DFT results

breakdown of CH3C(C)CC(CH)CH3 already adsorbed on ruthenium (10-11) into CH3C(C)CCCH3* and CH* by optB88-vdW//rev-vdW-DF2 (remark: the same calculation in rev-vdW-DF2 missed its lab check) -> E_TS − E_IS, with the adsorbed reactant as initial state 0.68 eV
reaction Mo(N(CH3)2)3* → Mo(N(CH3)2)2* + N(CH3)2* on Mo(110) by rev-vdW-DF2 (remark: this method missed its lab check) -> E_TS − E_IS, with the adsorbed reactant as initial state 0.54 eV